Simulation summary

Task: estimate the PET-OMat-S (machine-learned potential) result for PrY$_{3}$Cu$_{8}$P$_{8}$ (No. 107).
Answer: shear modulus (Hill average) 33.32 GPa, Young's modulus (Hill average) 90.43 GPa, highest zone-centre vibration of the computed cell 373.6 cm⁻¹, energy of mixing from YCu2P2 and PrCu2P2 in the P4/nmm structure 1.513 meV/atom, Poisson's ratio (Hill average) 0.357 and longitudinal speed of sound in a polycrystal 4.974 km/s

Task: estimate the r2SCAN result for neutral Al$_\text{Ru}$ in Ru$_{2}$CoPtAl$_{4}$ (No. 65) (supercell of 32 atoms) (remark: doubtful: the result may have an error that comes from the set-up or the analysis).
Answer: mean outward shift of the defect site's first shell of neighbours 0.030 Å

Q: What does PBEsol give for copper-site vanadium in auricupride (AuCu$_{3}$) (substitution level 1/24)?
A: The density of states within about 0.4 eV of the Fermi level is 0.387 states/eV per atom, the spin polarisation near the Fermi level is 13.79 % and the largest spin moment on one atom is 1.918 μB.

Task: estimate the BEEF-vdW result for a (10$\bar{1}$0) slab of Ti$_{3}$IrCo$_{2}$ (No. 164) (d$_{slab}$ = 3.7 Å) (remark: doubtful: it includes the strain energy of another functional's geometry).
Answer: surface energy 2.27 J/m²

Task: estimate the r2SCAN result for neutral Te$_\text{i}$ in CuGa$_{4}$AlTe$_{8}$ (No. 111) (supercell of 28 atoms).
Answer: largest shift of a host atom 0.899 Å

Q: What does PBEsol give for a (001) slab of IrAsTe (No. 14) (d$_{slab}$ = 9.3 Å)?
A: The electron affinity is 4.64 eV.

In experiments on WO2 (P21/c), the work function is 4.95 eV.
Task: estimate the HSE12s result for a (110) slab of WO$_{2}$ (No. 225) (d$_{slab}$ = 13.8 Å).
Answer: work function 4.52 eV

Task: estimate the r2SCAN+SOC result for Y$_\text{Pt}$ in L12 PtCu$_{3}$ (substitution level 1/8).
Answer: density of states within about 0.4 eV of the Fermi level 0.381 states/eV per atom

Task: estimate the optPBE-vdW result for Sr$_{3}$Au$_{2}$Ge$_{2}$ (No. 12).
Answer: density of states within about 0.2 eV of the Fermi level 0.490 states/eV per atom

Task: estimate the PBEsol result for Mg5Au6Ga (Immm).
Answer: formation energy -0.56 eV per atom

Task: estimate the HSE06 result for a (100) slab of ScAgTe$_{2}$ (No. 113) (d$_{slab}$ = 13.4 Å).
Answer: calculated smallest direct gap 1.161 eV

Q: What does TPSS give for a sheet of GaSe2 (P-1) (1 layer)?
A: The ionization energy is 4.66 eV.

Q: What does r2SCAN give for Ti$_{2}$WC$_{2}$ (No. 160)?
A: The density of states within about 0.4 eV of the Fermi level is 0.275 states/eV per atom.

Q: What does r2SCAN give for Cu$_\text{Zr}$ in ZrO$_{2}$ (No. 29) (substitution level 1/8)?
A: The lattice constant a is 5.262 Å, the lattice constant b is 5.020 Å, the lattice constant c is 5.090 Å, the mean distance from the doped site to its 7 nearest neighbours is 2.151 Å and the change in volume per atom is -1.775 %.

Task: estimate the mBEEF result for a (010) slab of Cd$_{2}$HgTe$_{3}$ (No. 9) (d$_{slab}$ = 20.7 Å).
Answer: electron affinity 4.63 eV

Task: estimate the TM result for Hf$_\text{Ca}$ in ordered Ba$_{0.5}$Ca$_{0.5}$PtGa (No. 164) (substitution level 1/4) (remark: doubtful: it includes the strain energy of another functional's geometry).
Answer: substitution energy -0.64 eV